compound; symmetry; case; functional; surface energy per unit area [J/m²]
PtSi; P4/nmm; (100) surface, ending in PtSi over PtSi; r²SCAN; 1.30
SrAs₂O₆(101̄0) surface; P3̄1m, No. 162; terminated by 2 O, with As beneath; r²SCAN; 0.96
PbTiO3; P21/m; (100) surface, ending in Pb over O; r²SCAN; 0.37
NdAuSn(213̄0) surface; P6₃/mmc, No. 194; terminated by Au (out of AuSn), with Sn (out of AuSn) and 2 Nd beneath; r²SCAN; 1.19
TaW(010) surface; Cmmm, No. 65; TaW-terminated, with TaW beneath; r²SCAN; 2.95
Sr3MoN4; C2/c; (001) surface, ending in Sr over N; r²SCAN; 0.75
C₂H₃CuN₄S(001) surface; P2₁/c, No. 14; terminated by a half layer of N, with H beneath; r²SCAN+rVV10; 0.29
Heusler Ni₂VAl(110) surface; -; Ni₂VAl-terminated, with Ni₂VAl beneath; r²SCAN; 2.11